Computed values

| compound | space group | system | theory | remark | result |
|---|---|---|---|---|---|
| first saddle point on the reaction path for Si–O bond rupture by HF in water-solvated Si(OH)₂F-OSi(OH)₃ (cluster model for SiO₂) | - | 1 further explicit water, etchant at 1 mol/L, associative path; at this point: Si-F forms and H transfer | B3LYP-D4/C-PCM | - | Si-O distance (bond to the leaving group) 1.637 Å; magnitude of the imaginary frequency 194 cm-1; Si-F distance (forming bond) 2.121 Å; angle between the forming bond and the bond to the leaving group 85 degrees |
| the reaction PF* → F* + P* on Si-terminated Mo5Si3(110) | - | - | optB88-vdW//rev-vdW-DF2 | not checked against measurements | reaction energy (each species adsorbed separately) -1.08 eV |
| dissociation of adsorbed SiHF₂ into adsorbed SiHF and F on Pt(111) | - | - | optB88-vdW//rev-vdW-DF2 | the same calculation in rev-vdW-DF2 missed its lab check | activation barrier from the adsorbed reactant 1.72 eV |
| rutile GeO₂ | P4₂/mnm, tetragonal | oxygen divacancy (V_O–V_O), +1 charge state, S = 1/2, approximate C2h symmetry | HSE06 hybrid DFT | - | net spin on all the Ge atoms 0.60 electrons; net spin on all the O atoms 0.40 electrons |
| missing N atom near the interface of an Al₂SiO₅ film on GaN(0001) | - | GaN side of interface 2, the N-face (0001̄) of GaN facing Al₂SiO₅, 6.1 Å in, 4 Ga neighbours | TASK | one site in one model; the same calculation in HSE06 missed its lab check | effective correlation energy U (charge +1) 2.72 eV; effective correlation energy U (charge 0) -0.16 eV |
| Ir(cod)(Cp)* + O* → Ir(cyclo[CCH₂CH₂CHCHCH₂CH₂CH])(Cp)* + OH* on Ir(211) | - | cod: 1,5-cyclooctadiene | harmonic transition-state theory on RPBE//rev-vdW-DF2 | an adsorbate's ring lies on the surface, and has nearly left its metal; the barrier may be far too high, as the path may not begin at the reactant's lowest pose | log10 of the forward rate constant in s⁻¹ (200 °C, per site at unit coverages) -10.6; log10 of the forward rate constant in s⁻¹ (300 °C, per site at unit coverages) -6.5; log10 of the forward rate constant in s⁻¹ (400 °C, per site at unit coverages) -3.6 |
| amorphous In-Ga oxide (In:Ga = 1:5) | - | Ga atom (bonded to 4 O at 1.81 to 1.86 Å) (the higher in coupling of 2 such), defect-free, quenched sample 3 | LAK on r2SCAN geometries | such values missed their lab check; a learned potential made the glass | quadrupole coupling C_Q of ⁷¹Ga 16.4 MHz |
| As substituting for Si at the coincidence interface of tetragonal MoSi₂(110) with bcc Ta(110) | - | Si site, d = 1.2 Å from interface, 1.06 nm²/solute atom, surface cells 3:7, twist θ = 24.7°, ε(Ta) = 1.4% and -3.1% | r2SCAN meta-GGA | not checked against measurements; an idealized interface, with no sites tried inside the Ta | segregation energy from a substitutional site in bulk MoSi2 (negative if bound) -0.44 eV |
| nitrogen-vacancy–hydrogen complex near the interface of Si₃N₄-capped polar GaN | - | distance from interface 1 1.4 Å, within GaN, (0001) Ga-face in contact with Si₃N₄ | TASK | one site in one model; the passivant doesn't stay bonded at the defect; the defect moves or rebonds away from this site; its depth differs with its charge; the same calculation in HSE06 missed its lab check | transition level above valence band of GaN (+2/+1) 1.64 eV; transition level above valence band of GaN (+1/0) 1.70 eV; transition level above valence band of GaN (0/-1) 3.01 eV; transition level above valence band of GaN (-1/-2) 3.04 eV |
| a-In-Zn-O (cation ratio In:Zn = 1:1) | - | O atom (bonded to 2 In and 2 Zn at 1.95 to 2.34 Å), non-defective cell, melt-quench realization 5 | LAK on r2SCAN geometries | such values missed their lab check; a learned potential made the glass | quadrupole coupling C_Q of ¹⁷O -3.20 MHz |
| a-InGaZnO (In:Ga:Zn = 1:2:1) | - | O atom (neighbours Zn at 1.96 Å (which has 4 O), Ga at 1.97 Å (5 O), Ga at 1.97 Å (5 O); 2.56 Å from the defect) at an O vacancy holding one H (charge +1; as H on metal; the missing O was bonded to 1 In and 2 Zn; nearest metals Zn at 1.9 Å, In at 1.9 Å, Zn at 1.9 Å, Ga at 3.5 Å and Ga at 3.7 Å) | LAK on r2SCAN geometries | such values missed their lab check; a learned potential made the glass; includes a lasting rearrangement of the glass | quadrupole coupling C_Q of ¹⁷O 5.02 MHz; field-gradient asymmetry η 0.46 |
| reaction Co(acac)3(g) + 2 SiH4(g) → CoSi2(s) + 3 CH3CCH(g) + 6 CO(g) + 17/2 H2(g) | - | acac: acetylacetonate | ωB97M(2) with measured sublimation enthalpies and rev-vdW-DF2's formation energy of the solid | the same calculation in ωB97M-V missed its lab check | reaction enthalpy at 298 K 9.99 eV |
| Ni₃Si | Pm3̄m, cubic | substitutional Be on the Ni site (Be_Ni), Δμ_i ≤ 0 and vacancy E_f ≥ 0 as the only bounds on the rich limits, no limits from other compounds | PBEsol on r2SCAN geometries | not checked against measurements | solution energy (Ni-rich, Be from bulk Be) -0.23 eV; solution energy (Si-rich, Be from bulk Be) -0.94 eV |
| adsorbate-free Mo (110) facet | - | intact adsorbed CH3F, surface concentration Γ = 0.89 nm⁻² | r2SCAN on r2SCAN+rVV10 geometries | - | work function with the adsorbate 3.97 eV |
| metal-ferroelectric-metal stack of (001)-oriented P4mm PbZr₀.₅Ti₀.₅O₃ and V(001) electrodes at zero bias | - | 16 cation planes thick, ending in (Zr,Ti)O2 below and PbO above, ordered alloy, bcc V strained to fit the film, single domain, polarized toward the top interface | PBEsol on r2SCAN+rVV10 geometries | not checked against measurements; the electrode is strained by up to 5.3%; a band edge is near the Fermi level in r2SCAN+rVV10, so carriers may spill into the film | out-of-plane electric field in the film (negative if it opposes the polarization) 1.4 MV/cm |
| adsorbate-free Cu (111) facet | - | C atom (bonded to 2 H and 2 C; one of 2 alike) of intact adsorbed BuSH, surface concentration Γ = 1.14 nm⁻² | r2SCAN ΔSCF on r2SCAN+rVV10 geometries | not checked against measurements; the hole is probably overscreened in this small cell | core-level C 1s binding-energy shift (relative to C bonded to 2 H and 2 C in gaseous BuSH, the lower in binding energy of 2 such, after adding the adsorbate-free surface's work function) -0.84 eV; initial-state part of the C 1s shift (relative to C bonded to 2 H and 2 C in gaseous BuSH, the lower in binding energy of 2 such, after adding the adsorbate-free surface's work function) 0.94 eV; final-state (screening) part of the C 1s shift (relative to C bonded to 2 H and 2 C in gaseous BuSH, the lower in binding energy of 2 such, after adding the adsorbate-free surface's work function) -1.78 eV |
| TiAl | P4/mmm, tetragonal | unsupported nanowire of diameter 1.01 nm with its axis along [100], made, Miller indices of the 4-atom cell, 20 atoms per periodic unit, composition Al₁₀Ti₁₀ | r2SCAN meta-GGA | magnetic here, unlike the bulk, perhaps spuriously | largest atomic magnetic moment 1.53 μB; lowest atomic magnetic moment (negative if opposed to the largest) -1.40 μB; net sum of the atomic magnetic moments (per 20-atom cell) 2.81 μB |
| amorphous In2O3 | - | O atom (bonded to 3 In; 3.09 Å from the defect) at an O vacancy with one H 2.8 Å away (charge -1; as H on metal; the missing O was bonded to 4 In; the metals nearest to the vacant site are In at 1.8 Å, In at 2.1 Å, In at 2.1 Å, In at 2.6 Å and In at 3.7 Å) | HSE06 on r2SCAN geometries | such values missed their lab check; a learned potential made the glass; it may ionize in a larger cell; metals trap two of the electrons, and in HSE06 such forms are almost never as stable as charge +1 | quadrupole coupling C_Q of ¹⁷O 4.32 MHz |
| a-Ga-Zn-O (cation ratio Ga:Zn = 1:5) | - | O atom (bonded to 4 Zn; 3.30 Å from the defect) at interstitial H (charge -1; as H on metal; nearest metals Zn at 1.6 Å, Zn at 1.6 Å, Zn at 2.8 Å, Zn at 2.9 Å and Zn at 3.2 Å) | r2SCAN meta-GGA | not checked against measurements; a learned potential made the glass; usually not the lowest form at this charge; includes a lasting rearrangement of the glass; without the cell's charged background, about 0.2 eV higher per unit of positive charge; with the core hole its sign may differ | initial-state O 1s binding-energy shift (relative to its element's mean in the defect-free film) -0.30 eV; initial-state O 1s binding-energy shift (relative to the same atom without the defect) -0.43 eV |
| the reaction Al(N(CH3)2)2* → Al(N(CH3)2)* + N(CH3)2* on Al/Co-terminated CoAl(110) precovered with 14.3 Al per nm² | - | 0.91 nm² cell | rev-vdW-DF2 | this method puts whole depositions too far uphill | reaction energy (each species adsorbed separately) 0.29 eV |
| 3-atom Sb cluster on clean TiSi₂(001) in the C54 structure | - | lowest-energy structure found, surface reactions included | r2SCAN+rVV10 | this method missed its lab check; it reacts with the surface, and a lower structure may well be missing; the thin slab distorts; the surface is metastable, as it has a lower form | binding energy per atom against isolated adatoms (positive if bound) -0.41 eV; binding energy per atom against free atoms (positive if bound) 3.77 eV |
| Si-Ge bond breaking by acid hydrolysis (H₃O⁺, aqueous) in the SiH₃-GeH₃ cluster model of SiGe | - | direct mechanism with no adduct intermediate, 3 additional explicit waters, etchant concentration 1 mol/L | ωB97M-V/SMD//B3LYP-D4 | this method missed its lab check; probably too high, as the hydronium must stay beside the bond; ωB97M-V's barriers for Ge and SiGe are far above those from measured etch rates | Gibbs energy barrier at 25 °C (largest rise from the reactants or any minimum reached first) 158.7 kJ/mol; log10 of the Eyring rate per bond in s⁻¹ (25 °C, 1 mol/L of etchant) -15.0; log10 of the second-order Eyring rate constant per bond in L mol⁻¹ s⁻¹ (25 °C, dilute limit) -15.0 |
| α-cristobalite SiO2(101) with 4.9 single silanols per nm² | - | band of the bend of OH bonded to Si and Ta (mixed with the Si-O stretch of OH bonded to Si and Ta; motion of the slab's own bonds; one mode per cell) at the reacting site before the step Ta-O-H* + HfCl4 → Ta-O-HfCl3* + HCl (earlier: TaCl5 binds at O-H and loses Cl as HCl, then H2O replaces the grafted group's Cl with OH, releasing HCl (four times)), 1.6 nm² cell | rev-vdW-DF2 | such values missed their lab check in r2SCAN+rVV10 | harmonic wavenumber 901 cm-1 |
| beta-Ga₂O₃ | - | substitutional Ti on the Ga site neighboring substitutional Be on the Ga site (Ti_Ga–Be_Ga), charge +1, spin 1/2, on the Ga site with 4 O at a mean 1.84 Å and the Ga site with 6 O at a mean 2.00 Å, about Cs symmetry, nucleus: Ga with 4 O at 1.82 to 1.86 Å, 3.24 Å from the atom with the most spin | DD-PBE0 on HSE06 geometries | - | quadrupole coupling eQVzz/h of ⁶⁹Ga -16.5 MHz; net spin on the atom (in its Voronoi cell) -0.001 electrons |
| a-InGaZnO (In:Ga:Zn = 5:1:3) | - | Zn atom (bonded to 4 O; 3.84 Å from the defect) at an O vacancy holding two H (charge +2; as one H on metal and a hydroxyl; the missing O was bonded to 2 In, 1 Ga and 1 Zn; nearest metals In at 2.2 Å, Zn at 2.2 Å, In at 2.3 Å, Ga at 2.3 Å and In at 3.4 Å) | r2SCAN meta-GGA | not checked against measurements; a learned potential made the glass; without the cell's charged background, about 0.2 eV higher per unit of positive charge; with the core hole its sign may differ | initial-state Zn 1s binding-energy shift (relative to its element's mean in the defect-free film) -0.04 eV; initial-state Zn 1s binding-energy shift (relative to the same atom without the defect) 0.19 eV |
| free-standing fluorite (Fm-3m) CeO₂(100) slab with 6 cation layers | - | +2% in-plane biaxial strain, unpassivated | LDA on r2SCAN+rVV10 geometries | not checked against measurements | surface energy (mean of both faces, relative to the equally strained crystal) 1.87 J/m²; energy relative to the bulk cubic (fluorite, Fm-3m) phase without strain 678.5 meV per cation; energy of the equally strained crystal that it was cut from relative to the bulk cubic (fluorite, Fm-3m) phase without strain 83.3 meV per cation; magnitude of the difference between its faces' vacuum levels 0.00 eV |
| Co | Fm-3m | (5 -1 1) surface, unreconstructed, vicinal to (100) | GGA-PBEsol | not checked against measurements | work function 4.57 eV |
| free-standing HfO₂ slab (parent phase: monoclinic P21/c, orientation: (001), cation layers: 6) | - | (2×1) slab cell, clean, 1 Nb-for-Hf and 1 N-for-O substitutions per 53 Å² surface unit cell, dopants in the subsurface cation layer (second from the surface) | one-shot HSE06 on r2SCAN+rVV10 orbitals and geometries | not checked against measurements; the k-mesh can miss a band edge | ionisation energy (face near the dopants) 8.02 eV; ionisation energy (far face) 8.17 eV; electron affinity (face near the dopants) 3.33 eV; electron affinity (far face) 3.49 eV; theoretical band gap (counting any surface states) 4.68 eV |
| reaction Al(iPr-amd)* → Al* + iPr-amd* on Al-terminated NiAl(100) | - | iPr-amd: N,N'-diisopropylacetamidinate | rev-vdW-DF2 | - | Al-N distance in the transition state (breaking bond) 2.34 Å; magnitude of the transition state's imaginary frequency (rigid slab) 13 cm-1; zero-point correction to the forward barrier 0.03 eV |
| (101̄0) LaCl₃ surface | - | reaction La* + 3 Cl* + DME(g) → La vacancy + LaCl3(DME)(g) (DME = 1,2-dimethoxyethane) at a top La atom (originally bonded to 8 Cl), 1.96 nm² surface cell | rev-vdW-DF2//r2SCAN+rVV10 | not checked against measurements | overall reaction energy per atom removed 2.78 eV |
| Zn on Hf's site near the interface of amorphous HfO2 on amorphous InGaZn4O7 | - | 5.9 Å into the amorphous HfO2 from interface 1, at a site bonded to 6 O | HISS | one site in one model; includes a wider rearrangement of the stack; involves a charge at which the stack's own anions bond to each other; not converged with the cell's size; the same calculation in HSE06 missed its lab check | transition level above valence band of amorphous InGaZn4O7 (0/-2) 2.20 eV |
| Ag | Fm3̄m, cubic | Mn solute substituting for Ag at the edge dislocation with Burgers vector 1/2⟨110⟩, dislocation with b = 1/2⟨110⟩ lying along ⟨112⟩ in the (111) slip plane, defect–image distance 9.9 Å along the line | RPBE on PBEsol geometries | the same calculation in r2SCAN missed its lab check; only the best place tried, as it's hardly bound or is repelled | binding energy to the dislocation (positive if they attract) 0.00 eV |